Simulation summary

Formula, Space group, System, Functional, Remark, Result
GeSiO4, "C2221, orthorhombic", "substitutional silver on the silicon site, 1 in every 4 substituted", PBEsol, -, avg. dopant–NN distance (4 neighbors) 1.950 Å; atomic volume change ΔΩ/Ω0 4.521 %
Zr2CaSrO6, "I-42m, tetragonal", -, MACE-MPA-0 (machine-learned potential), -, V/N 14.0 Å3/atom
B2CTe, "R3m, rhombohedral", -, LDA, -, D(E) averaged from about 0.2 eV below to about 0.2 eV above EF 0.211 states/eV per atom; ⟨vF⟩ 7.072 10⁵ m/s
Ti5CN4, "Immm, orthorhombic", -, PET-OMat-S (machine-learned potential), -, bulk elastic modulus 267 GPa
Bi3SbS2Se4, Cm, -, r2SCAN+D3(BJ), -, mean Se–neighbor distance (3 nearest neighbors) 2.874 Å
Ga3In5N8, "P-4, tetragonal", -, MACE-MPA-0 (machine-learned potential), -, formation energy -0.15 eV atom⁻¹
HfTiO4 (hafnium titanate), "I-4m2, tetragonal", -, PET-OMAD-S (machine-learned potential), -, V/N 12.6 Å3/atom
YF3, Pnma, "Ti substituting for Y, 12.5% Ti", BLYP, -, M_tot per cell 1 Bohr magnetons; maximum site-projected spin moment 0.920 Bohr magnetons
Hg4ZnSe5, R3m, "(11-20) surface, 6.4 Å film", r2SCAN+D3(BJ), -, electron affinity χ 4.41 eV
α-tin monoselenide, "Pnma, orthorhombic", "2D form, 1L", SCAN, doubtful: it includes the strain energy of another functional's geometry, formation energy -0.32 eV atom⁻¹
AlB3P2As2(11-20), "R3m, rhombohedral", 6.8-Å-thick slab, PBE+D3(BJ), -, ionization energy 5.14 eV
InAlO3, "R3c, rhombohedral", -, PW91, -, hole eff. mass (directional harmonic avg.) 2.902 m_0
SnSi4C3Ge2, "Cm, monoclinic", "neutral antisite carbon on the germanium sublattice (3-fold site), relative to the pure elements, supercell of 30 atoms", LDA, -, energy of formation -0.90 eV
NiPdSi2(010), "Pmn21, orthorhombic", 10.7-Å-thick slab, PBE, -, D(E) averaged from about 0.2 eV below to about 0.2 eV above EF 0.364 states/eV per atom
Ag2HgSiTe4, I-42m, "(100) surface, 12.4 Å film", LDA, -, electron affinity χ 4.71 eV
GaAl4AsSb4, "Cm, monoclinic", -, PBEsol, -, hole eff. mass (directional harmonic avg.) 0.148 m_0; formation energy referenced to the Cm phases of Ga5AsSb4 and Al5AsSb4 11.14 meV per atom
NbTaC2(11-20), "P-6m2, hexagonal", 3.7-Å-thick slab, BLYP, -, theoretical band gap Eg 0.00 eV
CaB6 (calcium hexaboride), "Pm-3m, cubic", "(110)-oriented surface, 11.7-Å-thick slab", r2SCAN, -, nearest-neighbor distance averaged over all atoms 1.854 Å; distance between the top and bottom atomic planes of the slab 10.49 Å; shortest interatomic contact 1.636 Å
CuPt-ordered AlGaAs2(11-20), -, 10.1-Å-thick slab, PBE, -, ionization energy 5.14 eV
zinc blende cadmium selenide, -, "substitutional copper on the cadmium site, 1 in every 16 substituted", HSE06, "doubtful: the step to a band edge, which was taken from another method's bands, may not hold here", theoretical ε(lowest unoccupied) − ε(highest occupied) 0.340 eV
ScLaGe2Si2, "P2, monoclinic", -, r2SCAN, -, D(E) averaged from about 0.4 eV below to about 0.4 eV above EF 0.413 states/eV per atom
Al4Ba, "I4/mmm, tetragonal", "neutral missing barium atom, periodic cell with 25 atoms", PBE, -, D(E) averaged from about 0.4 eV below to about 0.4 eV above EF 0.314 states/eV per atom
NbTaO5, "Pmm2, orthorhombic", "neutral copper interstitial, relative to the pure elements, supercell of 28 atoms", PBE, -, energy of formation 1.76 eV
CaSrGe(001), "Pnma, orthorhombic", 18.4-Å-thick slab, HSE06@PBE, -, ionization energy 2.66 eV
zinc blende SnGe(110), -, "H-passivated thin film, t = 8.6 Å", PBE, -, surface energy γ relative to the bulk crystal and gas-phase H2 0.430 J m-2
pilsenite (Bi4Te3), -, "(11-20)-oriented surface, 11.1-Å-thick slab", MACE-MPA-0 (machine-learned potential), -, surface energy 0.35 J m-2
Sn2Ag(110), "I4/mmm, tetragonal", 4.6-Å-thick slab, PBEsol, -, surface energy 0.51 J m-2
CsNiCl3 (cesium nickel chloride), "P63/mmc, hexagonal", "(11-20)-oriented surface, 14.2-Å-thick slab", PBEsol, -, maximum site-projected spin moment 1.439 Bohr magnetons
Ag3Na2Cl5, "C2/m, monoclinic", -, r2SCAN, -, me* 0.34 m_0
TiNiSi2, Pmmm, -, r2SCAN, -, D(E) averaged from about 0.4 eV below to about 0.4 eV above EF 0.477 states/eV per atom
MgZnSi2N4, Pc, "neutral N vacancy (site 4 of 4), 32-atom cell", HSE06@PBE, -, theoretical width of the largest electronic gap close to EF 1.843 eV; theoretical ε(lowest unoccupied) − ε(highest occupied) 1.100 eV; M_tot per cell 1 Bohr magnetons; maximum site-projected spin moment 0.164 Bohr magnetons
LiFeO2 (lithium iron(III) oxide), "I41/amd, tetragonal", "(001)-oriented surface, 8.1-Å-thick slab", PBEsol, -, surface energy 0.71 J m-2